Computed values

Crystal; Case; Method; Remark; Core-level C 1s binding energy (from the vacuum level, calibrated to one measured line) [eV]; Core-level C 1s binding-energy shift (relative to C bonded to 4 H in gaseous CH4) [eV]
gaseous dicarbonyl(cyclopentadienyl)(ethyl)ruthenium (RuCpEt(CO)2); C atom (bonded to 3 H and C), isolated molecule; PBEsol ΔSCF on r²SCAN+rVV10 geometries; its lab check passed, but lacked some of these elements; 290.16; -0.68